Calculated properties

monoclinic GeSi5N8 in Pm, -2% strain applied along the [100] axis
functional: PBE
CBM effective mass: 0.46 m_0

monoclinic InCu7O4 in C2/m, -0.5% strain applied along the [001] axis
functional: PBE
CBM effective mass: 0.22 m_0

GaAl2Sb3 in I-4m2, -0.5% uniaxial strain along [001]
functional: PBE
CBM effective mass: 0.08 m_0

SrSi6N8 in Imm2, -3% uniaxial strain along [001]
functional: r2SCAN
CBM effective mass: 1.68 m_0